cubic diamond (carbon), point defect K_i | DD-RSH-CAM (remark: this charge state isn't settled) | shortest K–C bond length, q = -1: 1.85 Å | shortest K–C bond length, q = -2: 1.88 Å
4H-silicon carbide, point defect K_Si, 2a site, CN = 4 (C), d_avg = 1.88 Å | HSE06 | shortest K–C bond length, q = +1: 2.34 Å | K dopant offset from the lattice site at q = +1: 0.01 Å | shortest K–C bond length, q = 0: 2.33 Å | K dopant offset from the lattice site at q = 0: 0.03 Å | shortest K–C bond length, q = -1: 2.30 Å | K dopant offset from the lattice site at q = -1: 0.19 Å